clean NiAl(110) surface, surface Ni atom (bonded to 6 Al and 4 Ni, and to Mo of the adsorbate; 0.3 Å below the adsorbate-free surface's top heavy atom) beside intact adsorbed MoO2Cl2, adsorption density 1.08 nm⁻²; RPBE ΔSCF on r²SCAN+rVV10 geometries (remark: its lab check passed, but had no case like this); E_B(Ni 2p3/2) (E_F = 0, calibrated to one experimental line): 853.40 eV; Ni 2p3/2 BE shift from the substrate signal: 0.52 eV
bare (010) surface of NiSi (space group Pnma, b < a and b < c), surface Ni atom (bonded to 4 Si, and to Al of the adsorbate; 0.1 Å below the adsorbate-free surface's top heavy atom) beside reacted AlMe2(OiPr) (split into C4H10AlO (on Ni and Si) and CH3 (on Si)), adsorption density 0.44 nm⁻²; RPBE ΔSCF on r²SCAN+rVV10 geometries (remark: its lab check passed, but had no case like this; the thin slab distorts; the surface is metastable, as it has a lower form; its calibration, in a metal, may not carry over; other products may be lower); E_B(Ni 2p3/2) (E_F = 0, calibrated to one experimental line): 853.23 eV